{"formula": "a shorted capacitor of wurtzite AlN (0001) between Rh(110) electrodes", "case": "8 cation planes thick, fcc Rh strained to fit the film, abrupt single-domain model", "xc": "RPBE on r2SCAN+rVV10 geometries", "remark": "the same calculation in HSE06 missed its lab check", "electron barrier (interface that the polarization points away from) [eV]": 3.13, "electron barrier (interface that the polarization points toward) [eV]": 2.17, "hole barrier (interface that the polarization points away from) [eV]": 1.18, "hole barrier (interface that the polarization points toward) [eV]": 2.14}
{"formula": "a shorted capacitor of wurtzite Al0.67Sc0.33N (0001) between Al(111) electrodes", "case": "8 cation planes thick, ordered alloy with zigzag chains of the rarer cation, fcc Al strained to fit the film, abrupt single-domain model, with 1 N removed and 1 O added for each outermost cation at its top interface, polarized toward the top interface", "xc": "PBEsol with a finer k-mesh on r2SCAN+rVV10 geometries", "remark": "the same calculation in HSE06 missed its lab check; an electrode reconstructed; carriers spilled into the film in r2SCAN+rVV10, so barriers and fields reflect a pinned band edge, not the interface", "electron barrier (interface that the polarization points away from) [eV]": 0.51, "electron barrier (interface that the polarization points toward) [eV]": -0.45, "hole barrier (interface that the polarization points away from) [eV]": 2.01, "hole barrier (interface that the polarization points toward) [eV]": 2.97}
{"formula": "a shorted capacitor of polar (Pca21) Hf0.5Zr0.5O2 (001) between Si-ended CoSi2(001) electrodes", "case": "16 cation planes thick, ordered alloy, fluorite-type CoSi2 strained to fit the film, abrupt single-domain model, polarization counted from cubic fluorite", "xc": "TASK on r2SCAN+rVV10 geometries", "remark": "the same calculation in HSE06 missed its lab check; the electrode is strained by up to 5.1%", "electron barrier (interface that the polarization points away from) [eV]": 1.88, "electron barrier (interface that the polarization points toward) [eV]": 1.88, "hole barrier (interface that the polarization points away from) [eV]": 3.44, "hole barrier (interface that the polarization points toward) [eV]": 3.43}
{"formula": "a shorted capacitor of polar (Pca21) HfO2 (001) between CoAl(110) electrodes", "case": "8 cation planes thick, CsCl-type CoAl strained to fit the film, abrupt single-domain model, polarization counted from cubic fluorite", "xc": "PBEsol on r2SCAN+rVV10 geometries", "remark": "the same calculation in HSE06 missed its lab check; the electrode is strained by up to 7.3%", "electron barrier (interface that the polarization points away from) [eV]": 1.53, "electron barrier (interface that the polarization points toward) [eV]": 2.35, "hole barrier (interface that the polarization points away from) [eV]": 2.92, "hole barrier (interface that the polarization points toward) [eV]": 2.10}
{"formula": "metal–ferroelectric–metal stack (P4mm PbTiO3 (001) film, IrAl (001) electrodes with Ir termination, short-circuited)", "case": "16 cation planes thick, ending in TiO2 below and PbO above, CsCl-type IrAl strained to fit the film, abrupt single-domain model, polarized away from the top interface", "xc": "RPBE on r2SCAN+rVV10 geometries", "remark": "the same calculation in HSE06 missed its lab check; the electrode is strained by up to 8.3%; carriers spilled into the film in r2SCAN+rVV10, so barriers and fields reflect a pinned band edge, not the interface", "electron barrier (interface that the polarization points away from) [eV]": 0.56, "electron barrier (interface that the polarization points toward) [eV]": -0.24, "hole barrier (interface that the polarization points away from) [eV]": 1.19, "hole barrier (interface that the polarization points toward) [eV]": 1.99}
{"formula": "wurtzite Al0.67Sc0.33N(0001) film sandwiched between Rh-terminated RhAl(001) electrodes under short-circuit conditions", "case": "8 cation planes thick, ordered alloy with zigzag chains of the rarer cation, CsCl-type RhAl strained to fit the film, abrupt single-domain model", "xc": "PBEsol on r2SCAN+rVV10 geometries", "remark": "the same calculation in HSE06 missed its lab check; the electrode is strained by up to 5.3%", "electron barrier (interface that the polarization points away from) [eV]": 1.55, "electron barrier (interface that the polarization points toward) [eV]": 0.70, "hole barrier (interface that the polarization points away from) [eV]": 1.01, "hole barrier (interface that the polarization points toward) [eV]": 1.86}
{"formula": "SrNbO3/t-PbTiO3 (P4mm)/SrNbO3 (001) junction with SrO-terminated electrodes at zero bias (short circuit)", "case": "17 cation planes thick, ending in TiO2, cubic perovskite SrNbO3 strained to fit the film, abrupt single-domain model", "xc": "LDA on r2SCAN+rVV10 geometries", "remark": "the same calculation in HSE06 missed its lab check; sensitive to the k-mesh; carriers spilled into the film in r2SCAN+rVV10, so barriers and fields reflect a pinned band edge, not the interface", "electron barrier (interface that the polarization points away from) [eV]": -0.03, "electron barrier (interface that the polarization points toward) [eV]": -0.58, "hole barrier (interface that the polarization points away from) [eV]": 1.54, "hole barrier (interface that the polarization points toward) [eV]": 2.08}
{"formula": "short-circuited Rh(111)/Pca2_1-ZrO2(001)/Rh(111) heterostructure", "case": "8 cation planes thick, fcc Rh strained to fit the film, abrupt single-domain model, polarization counted from cubic fluorite", "xc": "TASK on r2SCAN+rVV10 geometries", "remark": "the same calculation in HSE06 missed its lab check", "electron barrier (interface that the polarization points away from) [eV]": 2.39, "electron barrier (interface that the polarization points toward) [eV]": 2.82, "hole barrier (interface that the polarization points away from) [eV]": 2.73, "hole barrier (interface that the polarization points toward) [eV]": 2.30}
{"formula": "short-circuited W(110)/Pca2_1-Hf0.5Zr0.5O2(001)/W(110) heterostructure", "case": "6 cation planes thick, ordered alloy, bcc W strained to fit the film, abrupt single-domain model, polarization counted from cubic fluorite", "xc": "RPBE on r2SCAN+rVV10 geometries", "remark": "the same calculation in HSE06 missed its lab check; the film is so thin that its interfaces distort its middle", "electron barrier (interface that the polarization points away from) [eV]": 1.40, "electron barrier (interface that the polarization points toward) [eV]": 1.63, "hole barrier (interface that the polarization points away from) [eV]": 2.79, "hole barrier (interface that the polarization points toward) [eV]": 2.56}
{"formula": "tetragonal (P4mm) BaTiO3(001) sandwiched between short-circuited V(001) electrodes", "case": "17 cation planes thick, ending in BaO, bcc V strained to fit the film, abrupt single-domain model, polarity named as it started", "xc": "RPBE on r2SCAN+rVV10 geometries", "remark": "the same calculation in HSE06 missed its lab check; the electrode is strained by up to 5.9%; the film lost most of its polarization as it relaxed; carriers spilled into the film in r2SCAN+rVV10, so barriers and fields reflect a pinned band edge, not the interface; rough, as the potential in the film isn't linear", "electron barrier (interface that the polarization points away from) [eV]": -0.44, "electron barrier (interface that the polarization points toward) [eV]": -0.46, "hole barrier (interface that the polarization points away from) [eV]": 2.28, "hole barrier (interface that the polarization points toward) [eV]": 2.30}
{"formula": "a shorted capacitor of wurtzite Al0.67Sc0.33N (0001) between N-ended TiN(111) electrodes", "case": "8 cation planes thick, ordered alloy with zigzag chains of the rarer cation, rock-salt TiN strained to fit the film, abrupt single-domain model", "xc": "PBEsol on r2SCAN+rVV10 geometries", "remark": "the same calculation in HSE06 missed its lab check; the electrode is strained by up to 5.6%", "electron barrier (interface that the polarization points away from) [eV]": 2.11, "electron barrier (interface that the polarization points toward) [eV]": 2.13, "hole barrier (interface that the polarization points away from) [eV]": 0.68, "hole barrier (interface that the polarization points toward) [eV]": 0.66}
{"formula": "short-circuited capacitor of tetragonal P42/nmc Hf0.5Zr0.5O2(100) with Ti-terminated TiN(111) electrodes", "case": "8 cation planes thick, ordered alloy, clamped to the polar phase's lattice, pseudocubic indices, fourfold axis in the plane along the polar phase's long axis, rock-salt TiN strained to fit the film, abrupt single-domain model", "xc": "LDA on r2SCAN+rVV10 geometries", "remark": "the same calculation in HSE06 missed its lab check", "electron barrier (mean of both interfaces) [eV]": 0.44, "hole barrier (mean of both interfaces) [eV]": 3.77}
{"formula": "tetragonal (P4mm) PbTiO3(001) sandwiched between short-circuited Ag(001) electrodes", "case": "17 cation planes thick, ending in TiO2, fcc Ag strained to fit the film, abrupt single-domain model", "xc": "PBEsol on r2SCAN+rVV10 geometries", "remark": "the same calculation in HSE06 missed its lab check; the electrode is strained by up to 5.0%; carriers spilled into the film in r2SCAN+rVV10, so barriers and fields reflect a pinned band edge, not the interface", "electron barrier (interface that the polarization points away from) [eV]": 0.59, "electron barrier (interface that the polarization points toward) [eV]": -0.50, "hole barrier (interface that the polarization points away from) [eV]": 1.00, "hole barrier (interface that the polarization points toward) [eV]": 2.09}
{"formula": "SrRuO3/t-BaTiO3 (P4mm)/SrRuO3 (001) junction with RuO2-terminated electrodes at zero bias (short circuit)", "case": "17 cation planes thick, ending in BaO, cubic perovskite SrRuO3 strained to fit the film, abrupt single-domain model, with La in place of all the outermost cations at its top interface, polarized away from the top interface, reached by spontaneous reversal from the opposite polarity", "xc": "r2SCAN+rVV10", "remark": "the same calculation in HSE06 missed its lab check; sensitive to spin; a band edge is near the Fermi level in r2SCAN+rVV10, so carriers may spill into the film", "electron barrier (interface that the polarization points away from) [eV]": 0.37, "electron barrier (interface that the polarization points toward) [eV]": 0.14, "hole barrier (interface that the polarization points away from) [eV]": 1.85, "hole barrier (interface that the polarization points toward) [eV]": 2.09}
{"formula": "shorted ZrO2-based FeCAP (Pca21 phase, (111) orientation) with Mo(111) electrodes", "case": "6 cation planes thick, bcc Mo strained to fit the film, abrupt single-domain model, polarization counted from cubic fluorite", "xc": "r2SCAN+rVV10", "remark": "the same calculation in HSE06 missed its lab check; the electrode is strained by up to 6.8%", "electron barrier (interface that the polarization points away from) [eV]": 0.75, "electron barrier (interface that the polarization points toward) [eV]": 1.11, "hole barrier (interface that the polarization points away from) [eV]": 3.65, "hole barrier (interface that the polarization points toward) [eV]": 3.30}
{"formula": "orthorhombic (Pca2_1) Hf0.5Zr0.5O2(001) ferroelectric capacitor with N-terminated MoN(0001) electrodes at zero bias", "case": "8 cation planes thick, ordered alloy, NiAs-type MoN strained to fit the film, abrupt single-domain model, polarization counted from cubic fluorite", "xc": "r2SCAN+rVV10", "remark": "the same calculation in HSE06 missed its lab check; the electrode is strained by up to 8.1%; an electrode reconstructed", "electron barrier (interface that the polarization points away from) [eV]": 2.63, "electron barrier (interface that the polarization points toward) [eV]": 2.98, "hole barrier (interface that the polarization points away from) [eV]": 2.00, "hole barrier (interface that the polarization points toward) [eV]": 1.65}
{"formula": "short-circuited Ru(0001)/Pca2_1-Hf0.5Zr0.5O2(111)/Ru(0001) heterostructure", "case": "6 cation planes thick, ordered alloy, hcp Ru strained to fit the film, abrupt single-domain model, polarization counted from cubic fluorite, with 1/4 O added for each outermost cation at its top interface, polarized toward the top interface", "xc": "TASK on r2SCAN+rVV10 geometries", "remark": "the same calculation in HSE06 missed its lab check", "electron barrier (interface that the polarization points away from) [eV]": 2.20, "electron barrier (interface that the polarization points toward) [eV]": 2.34, "hole barrier (interface that the polarization points away from) [eV]": 3.13, "hole barrier (interface that the polarization points toward) [eV]": 2.99}
{"formula": "short-circuited Mo(110)/Pca2_1-Hf0.5Zr0.5O2(001)/Mo(110) heterostructure", "case": "8 cation planes thick, ordered alloy, bcc Mo strained to fit the film, abrupt single-domain model, polarization counted from cubic fluorite, with La in place of all the outermost cations and 1/2 O removed for each outermost cation at its top interface, polarized away from the top interface", "xc": "HSE06 band edges on the r2SCAN+rVV10 line-up", "remark": "this method missed its lab check", "electron barrier (interface that the polarization points away from) [eV]": 2.66, "electron barrier (interface that the polarization points toward) [eV]": 1.87, "hole barrier (interface that the polarization points away from) [eV]": 3.10, "hole barrier (interface that the polarization points toward) [eV]": 3.90}
{"formula": "tetragonal (P4mm) BaTiO3(001) sandwiched between short-circuited Al(001) electrodes", "case": "16 cation planes thick, ending in TiO2 below and BaO above, fcc Al strained to fit the film, abrupt single-domain model, polarized away from the top interface", "xc": "PBEsol with a finer k-mesh on r2SCAN+rVV10 geometries", "remark": "the same calculation in HSE06 missed its lab check; an electrode reconstructed; carriers spilled into the film in r2SCAN+rVV10, so barriers and fields reflect a pinned band edge, not the interface", "electron barrier (interface that the polarization points away from) [eV]": -0.39, "electron barrier (interface that the polarization points toward) [eV]": -0.13, "hole barrier (interface that the polarization points away from) [eV]": 2.20, "hole barrier (interface that the polarization points toward) [eV]": 1.94}
{"formula": "SrMoO3(001)/wz-Al0.67Sc0.33N(0001)/SrMoO3(001) heterostructure in short circuit with SrO electrode termination at both interfaces", "case": "8 cation planes thick, ordered alloy with zigzag chains of the rarer cation, cubic perovskite SrMoO3 strained to fit the film, abrupt single-domain model", "xc": "LDA on r2SCAN+rVV10 geometries", "remark": "the same calculation in HSE06 missed its lab check; an electrode reconstructed; sensitive to spin; carriers spilled into the film in r2SCAN+rVV10, so barriers and fields reflect a pinned band edge, not the interface", "electron barrier (interface that the polarization points away from) [eV]": 1.51, "electron barrier (interface that the polarization points toward) [eV]": -0.84, "hole barrier (interface that the polarization points away from) [eV]": 0.22, "hole barrier (interface that the polarization points toward) [eV]": 2.57}
{"formula": "a shorted capacitor of wurtzite Al0.75Sc0.25N (0001) between N-ended TaN(111) electrodes", "case": "8 cation planes thick, ordered alloy with zigzag chains of the rarer cation, rock-salt TaN strained to fit the film, abrupt single-domain model", "xc": "TASK on r2SCAN+rVV10 geometries", "remark": "the same calculation in HSE06 missed its lab check; an electrode reconstructed", "electron barrier (interface that the polarization points away from) [eV]": 2.01, "electron barrier (interface that the polarization points toward) [eV]": 2.58, "hole barrier (interface that the polarization points away from) [eV]": 2.90, "hole barrier (interface that the polarization points toward) [eV]": 2.32}
{"formula": "a shorted capacitor of wurtzite Al0.67Sc0.33N (0001) between Ti-ended TiB2(0001) electrodes", "case": "8 cation planes thick, ordered alloy with zigzag chains of the rarer cation, AlB2-type TiB2 strained to fit the film, abrupt single-domain model", "xc": "LDA on r2SCAN+rVV10 geometries", "remark": "the same calculation in HSE06 missed its lab check; the electrode is strained by up to 6.8%; sensitive to spin", "electron barrier (interface that the polarization points away from) [eV]": 0.40, "electron barrier (interface that the polarization points toward) [eV]": 1.38, "hole barrier (interface that the polarization points away from) [eV]": 2.49, "hole barrier (interface that the polarization points toward) [eV]": 1.51}
{"formula": "w-GaN(0001) capacitor (Pt(111) electrodes, shorted, V = 0)", "case": "8 cation planes thick, fcc Pt strained to fit the film, abrupt single-domain model", "xc": "RPBE on r2SCAN+rVV10 geometries", "remark": "the same calculation in HSE06 missed its lab check; in GaN, electron barriers came out too high and hole barriers too low", "electron barrier (interface that the polarization points away from) [eV]": 1.20, "electron barrier (interface that the polarization points toward) [eV]": 1.29, "hole barrier (interface that the polarization points away from) [eV]": 0.82, "hole barrier (interface that the polarization points toward) [eV]": 0.73}
{"formula": "SrNbO3(001)/wz-AlN(0001)/SrNbO3(001) heterostructure in short circuit with NbO2 electrode termination at both interfaces", "case": "8 cation planes thick, cubic perovskite SrNbO3 strained to fit the film, abrupt single-domain model", "xc": "RPBE on r2SCAN+rVV10 geometries", "remark": "the same calculation in HSE06 missed its lab check; the electrode is strained by up to 5.7%; an electrode reconstructed", "electron barrier (interface that the polarization points away from) [eV]": 2.14, "electron barrier (interface that the polarization points toward) [eV]": 1.78, "hole barrier (interface that the polarization points away from) [eV]": 2.19, "hole barrier (interface that the polarization points toward) [eV]": 2.55}
{"formula": "a shorted capacitor of tetragonal (P4mm) KNbO3 (001) between Pd(001) electrodes", "case": "16 cation planes thick, ending in NbO2 below and KO above, fcc Pd strained to fit the film, abrupt single-domain model, polarized toward the top interface, reached by spontaneous reversal from the opposite polarity", "xc": "RPBE on r2SCAN+rVV10 geometries", "remark": "the same calculation in HSE06 missed its lab check; carriers spilled into the film in r2SCAN+rVV10, so barriers and fields reflect a pinned band edge, not the interface", "electron barrier (interface that the polarization points away from) [eV]": -0.10, "electron barrier (interface that the polarization points toward) [eV]": 0.35, "hole barrier (interface that the polarization points away from) [eV]": 1.75, "hole barrier (interface that the polarization points toward) [eV]": 1.30}
{"formula": "metal–ferroelectric–metal stack (P4mm PbTiO3 (001) film, CoAl (001) electrodes with Co termination, short-circuited)", "case": "17 cation planes thick, ending in PbO, CsCl-type CoAl strained to fit the film, abrupt single-domain model", "xc": "spin-polarized r2SCAN+rVV10 on geometries relaxed without spin", "remark": "the same calculation in HSE06 missed its lab check; sensitive to spin; carriers spilled into the film in r2SCAN+rVV10, so barriers and fields reflect a pinned band edge, not the interface", "electron barrier (interface that the polarization points away from) [eV]": 0.28, "electron barrier (interface that the polarization points toward) [eV]": -0.10, "hole barrier (interface that the polarization points away from) [eV]": 1.74, "hole barrier (interface that the polarization points toward) [eV]": 2.12}
{"formula": "(001)-oriented ferroelectric KNbO3 film (P4mm) sandwiched between short-circuited TiC(001) electrodes", "case": "17 cation planes thick, ending in KO, rock-salt TiC strained to fit the film, abrupt single-domain model", "xc": "LDA on r2SCAN+rVV10 geometries", "remark": "the same calculation in HSE06 missed its lab check; the electrode is strained by up to 8.1%; sensitive to the k-mesh; carriers spilled into the film in r2SCAN+rVV10, so barriers and fields reflect a pinned band edge, not the interface", "electron barrier (interface that the polarization points away from) [eV]": 0.12, "electron barrier (interface that the polarization points toward) [eV]": -0.48, "hole barrier (interface that the polarization points away from) [eV]": 1.39, "hole barrier (interface that the polarization points toward) [eV]": 1.99}
{"formula": "a shorted capacitor of tetragonal (P4mm) BaTiO3 (001) between TiC(001) electrodes", "case": "16 cation planes thick, ending in TiO2 below and BaO above, rock-salt TiC strained to fit the film, abrupt single-domain model, polarized toward the top interface", "xc": "LDA on r2SCAN+rVV10 geometries", "remark": "the same calculation in HSE06 missed its lab check; the electrode is strained by up to 8.2%; a band edge may be pinned at the Fermi level", "electron barrier (interface that the polarization points away from) [eV]": 0.62, "electron barrier (interface that the polarization points toward) [eV]": 0.14, "hole barrier (interface that the polarization points away from) [eV]": 1.15, "hole barrier (interface that the polarization points toward) [eV]": 1.63}
{"formula": "a shorted capacitor of wurtzite AlN (0001) between Ta(110) electrodes", "case": "8 cation planes thick, bcc Ta strained to fit the film, abrupt single-domain model", "xc": "LDA on r2SCAN+rVV10 geometries", "remark": "the same calculation in HSE06 missed its lab check", "electron barrier (interface that the polarization points away from) [eV]": 1.83, "electron barrier (interface that the polarization points toward) [eV]": 2.34, "hole barrier (interface that the polarization points away from) [eV]": 2.51, "hole barrier (interface that the polarization points toward) [eV]": 2.00}
{"formula": "NiSi2(111)/Pca2_1-HfO2(111)/NiSi2(111) junction in short circuit with Si termination of both electrodes", "case": "6 cation planes thick, fluorite-type NiSi2 strained to fit the film, abrupt single-domain model, polarization counted from cubic fluorite", "xc": "RPBE on r2SCAN+rVV10 geometries", "remark": "the same calculation in HSE06 missed its lab check; the electrode is strained by up to 6.5%", "electron barrier (interface that the polarization points away from) [eV]": 1.17, "electron barrier (interface that the polarization points toward) [eV]": 1.60, "hole barrier (interface that the polarization points away from) [eV]": 3.42, "hole barrier (interface that the polarization points toward) [eV]": 2.98}
{"formula": "a shorted capacitor of polar (Pca21) HfO2 (001) between N-ended NbN(111) electrodes", "case": "8 cation planes thick, rock-salt NbN strained to fit the film, abrupt single-domain model, polarization counted from cubic fluorite", "xc": "PBEsol on r2SCAN+rVV10 geometries", "remark": "the same calculation in HSE06 missed its lab check; an electrode reconstructed", "electron barrier (interface that the polarization points away from) [eV]": 2.78, "electron barrier (interface that the polarization points toward) [eV]": 3.69, "hole barrier (interface that the polarization points away from) [eV]": 1.71, "hole barrier (interface that the polarization points toward) [eV]": 0.79}
{"formula": "tetragonal (P4mm) BaTiO3(001) sandwiched between short-circuited Ag(001) electrodes", "case": "17 cation planes thick, ending in BaO, fcc Ag strained to fit the film, abrupt single-domain model", "xc": "RPBE on r2SCAN+rVV10 geometries", "remark": "the same calculation in HSE06 missed its lab check; sensitive to the k-mesh", "electron barrier (interface that the polarization points away from) [eV]": 1.13, "electron barrier (interface that the polarization points toward) [eV]": 0.38, "hole barrier (interface that the polarization points away from) [eV]": 0.75, "hole barrier (interface that the polarization points toward) [eV]": 1.51}